When Cs2LiAl3F12 (cesium lithium aluminum fluoride) (space group R-3m) is calculated with r²SCAN, the average on-site force constant of Cs is 31 N/m, the average on-site force constant of Li is 43 N/m, the average on-site force constant of Al is 402 N/m and the average on-site force constant of F is 154 N/m. When Sr2MnGaTe5 (space group Cmc21) is calculated with r2SCAN+rVV10, the average on-site force constant of Sr is 57 N/m, the average on-site force constant of Mn is 76 N/m, the average on-site force constant of Ga is 124 N/m and the average on-site force constant of Te is 79 N/m. We ran r²SCAN on InAl3As4 (indium aluminum arsenide) (space group P-43m) and found that its average on-site force constant of In is 148 N/m, its average on-site force constant of Al is 152 N/m and its average on-site force constant of As is 169 N/m. When Fe2Si (iron silicide) (space group P-3m1) is calculated with r²SCAN, the average on-site force constant of Fe is 234 N/m and the average on-site force constant of Si is 183 N/m.